First-principles data

Q: What does r²SCAN give for Si-site Co in cubic barium disilicide (1 out of 32)?
A: The net spin moment of the cell is 1 μB and the largest spin moment on one atom is 1.219 μB.

Q: What does WC give for Sb-site Sn in SrCaSb (space group #139) (1 out of 10)?
A: The net spin moment of the cell is 1 μB and the largest spin moment on one atom is 0.068 μB.

Task: estimate the PBEsol result for Mo substituting for Hg in HgTe (space group P3221) (1 in 12) (remark: doubtful).
Answer: net spin moment of the cell 2.001 μB

Q: What does PBEsol give for Si substituting for B (site 5 of 5) in SrCaH2B5O10Cl (space group P1) (1 in 10)?
A: The net spin moment of the cell is 0.999 μB and the largest spin moment on one atom is 0.212 μB.

Task: estimate the PBEsol result for a neutral Li interstitial in MnAt2 (space group C2/m) (36-atom cell) (remark: doubtful).
Answer: net spin moment of the cell 0.009 μB and largest spin moment on one atom 4.690 μB

Q: What does LDA give for a neutral Al-site vacancy (next to 12 Al) in CoCuAl$_{4}$ (space group #156) (24-atom supercell) (remark: doubtful)?
A: The net spin moment of the cell is 2.138 μB.

Q: What does DD-RSH-CAM give for a neutral interstitial F atom in RbCdIrCl$_{6}$ (space group #149) (27-atom supercell)?
A: The net spin moment of the cell is 1 μB and the largest spin moment on one atom is 0.665 μB.

Task: estimate the HSE06 result for Co-site Ni in BaGd$_{2}$CoO$_{5}$ (space group #71) (1 out of 4).
Answer: net spin moment of the cell 67 μB and largest spin moment on one atom 6.932 μB

Task: estimate the PBEsol+SOC result for Ir substituting for W in scheelite SrWO4 (space group I41/a) (1 in 4).
Answer: net spin moment of the cell 1.028 μB, largest spin moment on one atom 0.444 μB and largest orbital moment on one atom, in size 0.163 μB

Task: estimate the r²SCAN result for Sn substituting for Ga (next to 1 Ga and 3 Te) in a sheet of Ga2TeS (1 in 18) (remark: doubtful).
Answer: net spin moment of the cell 0.500 μB and largest spin moment on one atom 0.105 μB

Task: estimate the rVV10 result for a neutral I-site vacancy (next to 1 Bi, 8 I, 4 O and 4 Y) in YBiO$_{2}$I$_{2}$ (space group #99) (24-atom supercell) (remark: doubtful: the moment doesn't fit the electron count, so bands are partly filled on this k-mesh).
Answer: net spin moment of the cell 0.682 μB and largest spin moment on one atom 0.017 μB

Task: estimate the r²SCAN result for a neutral Hf-site vacancy in CuBiHfS$_{4}$ (space group #74) (28-atom supercell) (remark: doubtful: the moment doesn't fit the electron count, so bands are partly filled on this k-mesh).
Answer: net spin moment of the cell 1.791 μB and largest spin moment on one atom 0.178 μB